GaAs (110) surface, otherwise clean, reaction CH3* + H* → CH4(g) (recombinative desorption) at two bonded surface atoms (Ga-CH3 and N-H), lateral cell area of 1.35 nm²; HSE06-D3(BJ)//r2SCAN+rVV10 (remark: not checked against measurements); reaction energy ΔE_r to the isolated products: 0.99 eV; energy of reaction to the adsorbed products (desorption not included): 0.76 eV; E_des (product): 0.23 eV
monoclinic Ga₂O₃, pair made of an Al dopant on a Ga site and a Li dopant on a Ga site, charge 0, spin 1, on the Ga site with 4 O at a mean 1.84 Å and the Ga site with 6 O at a mean 2.00 Å, about C1 symmetry, nucleus: O with 3 Ga at 1.85 to 2.00 Å, 2.49 Å from the atom with the most spin; HSE06; p-orbital spin population in the atom's PAW sphere: 0.114 electrons